Simulation summary

Crystal	Space group	Method	Result
PdAg2Zn3	Cmmm	DFT (r2SCAN)	g(E_F) 0.27 per eV per atom
Y2PdZn	P21/m	DFT (r2SCAN)	cell volume per atom 23 A^3/atom
Y3Ag	P4/mmm	DFT (r2SCAN)	magnetisation μ_0M 0.23 T; spin polarization at the Fermi level 41 %
NiPS	P2_13	DFT (r2SCAN)	lightness (L*) 71; color coordinate a* -1; CIE b* -5; chroma C* 5
V4GeC2	Cmcm	DFT (r2SCAN)	shortest V–C distance 2.01 Å; shortest V–Ge distance 2.45 Å
HfCo2Ni	P4/mmm	DFT (r2SCAN)	interband ε_2 at 3 eV 21; interband ε_2 at 5 eV 8.7
Sc4NS	C2/m	DFT (r2SCAN)	interband ε_2 at 3 eV 6.5; interband ε_2 at 5 eV 5.9
ScTi2NiCu2Al3	Amm2	DFT (r2SCAN)	cell volume per atom 15 A^3/atom
CaPtAl4	Cmcm	DFT (r2SCAN)	bulk modulus B 85 GPa
K2VSe2S	P-1	r2SCAN+rVV10	electron effective mass 2.90 m_0
sulphur hexafluoride (SF6)	C2/m	r2SCAN+SOC	VB spin splitting 0.00 meV; spin-splitting parameter α of the valence band 0.00 eV Å; conduction-band spin splitting Δ_c 0.00 meV; linear spin-splitting coefficient of the conduction band 0.00 eV Å
CrSnMoO6	P4_2nm	r2SCAN+U	average Bader volume of Cr 7.8 Å3; average Bader volume of Sn 9.8 Å3; average Bader volume of Mo 9.4 Å3; average Bader volume of O 12.1 Å3
Tb2CoGe2	C2/m	DFT (r2SCAN)	shear modulus 57.2 GPa; Young's modulus (Y) 142 GPa; lateral contraction ratio ν 0.24; ρ 8.69 g/cc; B 88.7 GPa; elastic anisotropy index Aᵁ 0.23
KCuUTe3	Cmcm	r2SCAN+rVV10	Cu quadrupolar coupling constant C_Q (absolute value) 2.20 MHz; highest Cu NQR frequency 1.11 MHz
NpHS	P-6m2	DFT (r2SCAN)	mean atoms-in-molecules (AIM) charge on Np 1.81 e; mean atoms-in-molecules (AIM) charge on H -0.57 e; mean atoms-in-molecules (AIM) charge on S -1.24 e
Ba4PbF10	I4/mmm	r2SCAN shifted to the HSE06 gap	n_∞ 1.57; high-frequency relative permittivity 2.46; refractive index at 589 nm 1.58; optical birefringence (λ → ∞) 0.002; birefringence (λ = 589 nm) 0.003; Abbe value 62
NiPt2Au	R-3m	DFT (r2SCAN)	real part ε_1 of the complex permittivity for 633 nm light -14; imaginary relative permittivity (2nk) at 633 nm 19
MgRuRhGe	F-43m	DFT (r2SCAN)	shear modulus 98.7 GPa; Young's modulus (Y) 253 GPa; lateral contraction ratio ν 0.28; ρ 9.07 g/cc; B 192 GPa; elastic anisotropy index Aᵁ 0.02
Cs3Sn2Br5Cl2	I4/mmm	hybrid DFT (HSE06)	calculated smallest direct gap 1.30 eV; calculated band gap in the presence of spin-orbit coupling 1.08 eV; calculated E_g^dir (with SOC) 1.08 eV
Pd8Ag2Al	C2/m	DFT (r2SCAN)	N_4d(E_F) of Pd in states/(eV·Pd atom) 0.91; N_4d(E_F) of Ag in states/(eV·Ag atom) 0.082; N_3p(E_F) of Al in states/(eV·Al atom) 0.17
SrFeGe3	I4mm	DFT (r2SCAN)	cell volume per atom 20 A^3/atom
Ba2Ag5Ga4	Fmmm	DFT (r2SCAN)	real part ε_1 of the complex permittivity for 633 nm light -8.3; imaginary relative permittivity (2nk) at 633 nm 16
MnZn2	I4_1/amd	DFT (r2SCAN)	N_3d(E_F) of Mn in states/(eV·Mn atom) 1.02; N_3d(E_F) of Zn in states/(eV·Zn atom) 0.013
barium orthothiophosphate (Ba3P2S8)	P2_1/c	r2SCAN+rVV10	mean atoms-in-molecules (AIM) charge on Ba 1.54 e; mean atoms-in-molecules (AIM) charge on P 1.64 e; mean atoms-in-molecules (AIM) charge on S -0.99 e